First-principles data

gaseous HfCl2(NH2)2, name: diamidodichlorohafnium
functional: ωB97M-V without VV10//ωB97X-D3(BJ)
remark: not checked against measurements
static electronic polarizability (αxx + αyy + αzz)/3: 12.8 Å3

gaseous TeCl(SH), name: chloro(sulfanyl)tellurium
functional: ωB97M-V without VV10//ωB97X-D3(BJ)
remark: not checked against measurements
static electronic polarizability (αxx + αyy + αzz)/3: 11.5 Å3

gaseous PH2(SMe), name: (methanethiolato)phosphine
functional: ωB97M-V without VV10//ωB97X-D3(BJ)
remark: not checked against measurements
static electronic polarizability (αxx + αyy + αzz)/3: 9.37 Å3

gaseous Al(O)Me, name: methyloxoaluminium
functional: ωB97M-V without VV10//ωB97X-D3(BJ)
remark: not checked against measurements
static electronic polarizability (αxx + αyy + αzz)/3: 6.69 Å3

gaseous GeCl3(OtBu), name: (tert-butoxy)trichlorogermane
functional: ωB97M-V without VV10//ωB97X-D3(BJ)
remark: not checked against measurements
static electronic polarizability (αxx + αyy + αzz)/3: 18.3 Å3

gaseous VH4, name: vanadium tetrahydride
functional: ωB97M-V without VV10//ωB97X-D3(BJ)
remark: not checked against measurements
static electronic polarizability (αxx + αyy + αzz)/3: 6.74 Å3

gaseous BMe(PH3), name: methyl(phosphine)boron
functional: ωB97M-V without VV10//ωB97X-D3(BJ)
remark: not checked against measurements; a ground state's spin is unsure
static electronic polarizability (αxx + αyy + αzz)/3: 9.87 Å3

gaseous Si(NH2)(NMe2), name: amido(dimethylamido)silicon
functional: ωB97M-V without VV10//ωB97X-D3(BJ)
remark: not checked against measurements
static electronic polarizability (αxx + αyy + αzz)/3: 11.4 Å3

gaseous HfCl, name: hafnium monochloride
functional: ωB97M-V without VV10//ωB97X-D3(BJ)
remark: not checked against measurements
static electronic polarizability (αxx + αyy + αzz)/3: 14.1 Å3

gaseous TeCl(NHMe), name: chloro(methylamido)tellurium
functional: ωB97M-V without VV10//ωB97X-D3(BJ)
remark: not checked against measurements
static electronic polarizability (αxx + αyy + αzz)/3: 11.5 Å3

gaseous BF(OH), name: fluoro(hydroxo)boron
functional: ωB97M-V without VV10//ωB97X-D3(BJ)
remark: not checked against measurements
static electronic polarizability (αxx + αyy + αzz)/3: 3.60 Å3

gaseous GeBr2I2, name: dibromodiiodogermane
functional: ωB97M-V without VV10//ωB97X-D3(BJ)
remark: not checked against measurements
static electronic polarizability (αxx + αyy + αzz)/3: 21.5 Å3

gaseous nPrSH, name: 1-propanethiol
functional: ωB97M-V without VV10//ωB97X-D3(BJ)
remark: not checked against measurements
static electronic polarizability (αxx + αyy + αzz)/3: 9.08 Å3

gaseous PdS, name: palladium monosulfide
functional: ωB97M-V without VV10//ωB97X-D3(BJ)
remark: not checked against measurements
static electronic polarizability (αxx + αyy + αzz)/3: 8.30 Å3

gaseous SiCl(OH), name: chloro(hydroxo)silicon
functional: ωB97M-V without VV10//ωB97X-D3(BJ)
remark: not checked against measurements
static electronic polarizability (αxx + αyy + αzz)/3: 7.20 Å3

gaseous TiF2Cl2, name: dichlorodifluorotitanium
functional: ωB97M-V without VV10//ωB97X-D3(BJ)
remark: not checked against measurements
static electronic polarizability (αxx + αyy + αzz)/3: 9.36 Å3

gaseous Al(OEt)2, name: diethoxoaluminium
functional: ωB97M-V without VV10//ωB97X-D3(BJ)
remark: not checked against measurements
static electronic polarizability (αxx + αyy + αzz)/3: 13.9 Å3

gaseous SH, name: sulfanyl radical
functional: ωB97M-V without VV10//ωB97X-D3(BJ)
remark: not checked against measurements
static electronic polarizability (αxx + αyy + αzz)/3: 3.38 Å3

gaseous SnHI2, name: hydridodiiodotin
functional: ωB97M-V without VV10//ωB97X-D3(BJ)
remark: not checked against measurements
static electronic polarizability (αxx + αyy + αzz)/3: 17.6 Å3

gaseous HBr, name: hydrogen bromide
functional: ωB97M-V without VV10//ωB97X-D3(BJ)
remark: not checked against measurements
static electronic polarizability (αxx + αyy + αzz)/3: 3.60 Å3

gaseous Sc(SiMe3)Cl2, name: dichloro(trimethylsilyl)scandium
functional: ωB97M-V without VV10//ωB97X-D3(BJ)
remark: not checked against measurements
static electronic polarizability (αxx + αyy + αzz)/3: 20.4 Å3

gaseous AlCl2(OSiMe3), name: dichloro(trimethylsiloxo)aluminium
functional: ωB97M-V without VV10//ωB97X-D3(BJ)
remark: not checked against measurements
static electronic polarizability (αxx + αyy + αzz)/3: 16.8 Å3

gaseous Ni(CO)2(NCMe), name: (acetonitrile)dicarbonylnickel
functional: ωB97M-V without VV10//ωB97X-D3(BJ)
remark: not checked against measurements
static electronic polarizability (αxx + αyy + αzz)/3: 14.2 Å3

gaseous Mo(NCMe)2, name: bis(acetonitrile)molybdenum
functional: ωB97M-V without VV10//ωB97X-D3(BJ)
remark: not checked against measurements
static electronic polarizability (αxx + αyy + αzz)/3: 31.7 Å3